Simulation summary

## clean TiN(100) slab, surface Ti atom (bonded to 5 N, and to O of the adsorbate; 0.2 Å above the adsorbate-free surface's top heavy atom) beside the adsorbed product of the step MeOH → OMe* + H* (MeOH dissociates at a bond to H), coverage 0.86 per nm²
PBEsol ΔSCF on r²SCAN+rVV10 geometries results
remark: its lab check passed, but had no case like this; the program warned about the relaxation's electronic state; its calibration, in a metal, may not carry over; the product may have lower forms
Ti 2p3/2 binding energy (referenced to the Fermi level, calibrated to one measured line): 455.50 eV

## bare C54-TiSi2(001), surface Ti atom (bonded to 8 Si, and to I of the adsorbate; level with the adsorbate-free surface's top heavy atom; one of 4 alike) beside reacted SiI4 (split into Si (on Si and Ti) and 4 × I (on Ti)), coverage 0.64 per nm²
PBEsol ΔSCF on r²SCAN+rVV10 geometries results
remark: its lab check passed, but had no case like this; the thin slab distorts; the surface is metastable, as it has a lower form; its calibration, in a metal, may not carry over; other products may be lower
Ti 2p3/2 binding energy (referenced to the Fermi level, calibrated to one measured line): 453.99 eV